crystal	space group	theory	computed minimum direct energy gap [eV]	computed E_g^SOC [eV]
TlFeScCl6	C2	HSE06	3.70	3.67